Calculated properties

At the r2SCAN+rVV10 shifted to the HSE06 gap level, orthorhombic Rb₂MoSe₄ (Pnma) shows a computed absorption onset relative to the band gap of 0.21 eV, a direct-transition absorption onset at α = 10 × 10⁴ cm⁻¹ of 2.03 eV, a direct-transition absorption coefficient α(589 nm) of 16 per μm and a maximum theoretical PV efficiency for a 0.5-micrometer-thick absorber (direct absorption only) of 24.6 %.
According to r2SCAN+rVV10 shifted to the HSE06 gap, orthorhombic K₂NaAlP₂ (Ibam) has a computed absorption onset relative to the band gap of 0.34 eV, a direct-transition absorption onset at α = 10 × 10⁴ cm⁻¹ of 3.11 eV, a direct-transition absorption coefficient α(589 nm) of 0.00 per μm and a maximum theoretical PV efficiency for a 0.5-micrometer-thick absorber (direct absorption only) of 6.2 %.
At the r2SCAN+U shifted to the HSE06 gap level, monoclinic V₅O₁₂ (C2) shows a computed absorption onset relative to the band gap of 0.03 eV, a direct-transition absorption onset at α = 10 × 10⁴ cm⁻¹ of 2.12 eV and a maximum theoretical PV efficiency for a 0.5-micrometer-thick absorber (direct absorption only) of 20.1 %.
According to r2SCAN shifted to the HSE06 gap, rhombohedral Rb₅InPb₈ (R3̄m) has a computed absorption onset relative to the band gap of 0.06 eV, a direct-transition absorption onset at α = 10 × 10⁴ cm⁻¹ of 0.63 eV, a direct-transition absorption coefficient α(589 nm) of 55 per μm and a maximum theoretical PV efficiency for a 0.5-micrometer-thick absorber (direct absorption only) of 8.5 %.
At the r2SCAN+rVV10 shifted to the HSE06 gap level, orthorhombic K₂PtTeS (Imm2) shows a computed absorption onset relative to the band gap of 0.71 eV, a direct-transition absorption onset at α = 10 × 10⁴ cm⁻¹ of 2.79 eV, a direct-transition absorption coefficient α(589 nm) of 0.00 per μm and a maximum theoretical PV efficiency for a 0.5-micrometer-thick absorber (direct absorption only) of 6.8 %.
At the r2SCAN+rVV10 shifted to the HSE06 gap level, orthorhombic RbCeCuSe₃ (Cmcm) shows a computed absorption onset relative to the band gap of 0.20 eV, a direct-transition absorption onset at α = 10 × 10⁴ cm⁻¹ of 2.08 eV, a direct-transition absorption coefficient α(589 nm) of 11 per μm and a maximum theoretical PV efficiency for a 0.5-micrometer-thick absorber (direct absorption only) of 22.8 %.
According to r2SCAN+rVV10 shifted to the HSE06 gap, rhombohedral ordered Mg₀.₅Zn₀.₅Te (R3m) has a computed absorption onset relative to the band gap of 0.05 eV, a direct-transition absorption onset at α = 10 × 10⁴ cm⁻¹ of 3.41 eV, a direct-transition absorption coefficient α(589 nm) of 0.00 per μm and a maximum theoretical PV efficiency for a 0.5-micrometer-thick absorber (direct absorption only) of 14.1 %.
According to r2SCAN shifted to the HSE06 gap, tetragonal Hf₂Pt₂GaSb (I4̄2d) has a computed absorption onset relative to the band gap of 0.47 eV, a direct-transition absorption onset at α = 10 × 10⁴ cm⁻¹ of 2.17 eV, a direct-transition absorption coefficient α(589 nm) of 5.9 per μm and a maximum theoretical PV efficiency for a 0.5-micrometer-thick absorber (direct absorption only) of 19.0 %.
According to r2SCAN shifted to the HSE06 gap, triclinic AgZn₂WO₆ (P1) has a computed absorption onset relative to the band gap of 0.19 eV and a direct-transition absorption onset at α = 10 × 10⁴ cm⁻¹ of 2.07 eV.
According to r2SCAN+rVV10 shifted to the HSE06 gap, alpha-As2Te3 (C2/m) has a computed absorption onset relative to the band gap of 0.14 eV, a direct-transition absorption onset at α = 10 × 10⁴ cm⁻¹ of 1.15 eV, a direct-transition absorption coefficient α(589 nm) of 73 per μm and a maximum theoretical PV efficiency for a 0.5-micrometer-thick absorber (direct absorption only) of 22.7 %.
According to r2SCAN shifted to the HSE06 gap, rhombohedral ordered Hg₀.₅Zn₀.₅S (R3m) has a computed absorption onset relative to the band gap of 0.04 eV, a direct-transition absorption onset at α = 10 × 10⁴ cm⁻¹ of 2.79 eV, a direct-transition absorption coefficient α(589 nm) of 5.9 per μm and a maximum theoretical PV efficiency for a 0.5-micrometer-thick absorber (direct absorption only) of 31.2 %.
According to r2SCAN+rVV10 shifted to the HSE06 gap, monoclinic Tl₃LaY₂Se₆ (C2/m) has a computed absorption onset relative to the band gap of 0.96 eV, a direct-transition absorption onset at α = 10 × 10⁴ cm⁻¹ of 3.43 eV, a direct-transition absorption coefficient α(589 nm) of 0.00 per μm and a maximum theoretical PV efficiency for a 0.5-micrometer-thick absorber (direct absorption only) of 5.0 %.